DFT results

## ordered Si2Sn0.5Ge0.5C (I-4)
LDA results
remark: doubtful: it includes the strain energy of another functional's geometry
energy of mixing from Si2CGe and Si2CSn in the I-42d structure: 24.13 meV/atom